Computed values

With r2SCAN, we obtain for an NbOI2-type monolayer of NbOClBr (Cl above, Br below) (antipolar stripe order, every second row of cells reversed, lattice of the polar phase) (remark: not checked against measurements) a total energy with respect to the polar structure of 0.6 meV per 8-atom cell.
Calculations on an NbOI2-type monolayer of TaOClI (Cl above, I below) (in a form with no polar shift, on its own relaxed lattice) with LDA (remark: not checked against measurements; it has no polar well) yield a total energy with respect to the polar structure of 0.0 meV per 8-atom cell.